Computed values

DFT-LDA gives LaCN₂I in P2₁/m, #11 a computed band gap of 2.1 eV.